First-principles data

* PbRhLa [P-62m, no. 189]: r²SCAN real part of the dielectric constant at a wavelength of 633 nm 2.4, imaginary part of the relative permittivity at 633 nm 21
* Mo3TlTe3 [P63/m, no. 176]: r2SCAN+rVV10 real part of the dielectric constant at a wavelength of 633 nm 20, imaginary part of the relative permittivity at 633 nm 12